{"compound": "AlGa₄InNP₅", "space_group": "Cm, no. 8", "method": "HSE", "remark": "doubtful: it includes the strain energy of another functional's geometry", "excess enthalpy over a mechanical mixture of Cm In₅AlNP₅ and Cm Ga₅AlNP₅ [meV atom⁻¹]": -40.14}